Simulation summary

| Formula | Space group | Theory | Remark | Enthalpy of formation [eV atom⁻¹] |
|---|---|---|---|---|
| PdZr2As3 | P-4m2 | r2SCAN+SOC | - | -0.9 |
| AgYAl4 | Immm | WC | doubtful: it includes the strain energy of another functional's geometry | -0.2 |